{"formula": "cubic Rh", "sg": "Fm-3m", "case": "brittle cleavage along a (111) sheet of Sn solutes occupying Rh lattice sites, Sn coverage 4.0 atoms nm⁻² or 1 per 4 primitive 1×1 cells, no net cell charge, cleavage through a 2.19 Å interlayer gap", "xc": "PBEsol on rescaled r2SCAN geometries", "remark": "not checked against measurements", "change in the work of rigid separation from the pure host value, per tin atom [eV]": -1.08, "critical stress σc for rigid cleavage, estimated at the r²SCAN peak-stress opening [GPa]": 32.6, "relative change in maximum cleavage stress with respect to the pristine crystal, estimated at the separation where the r²SCAN traction peaks [%]": -13.9}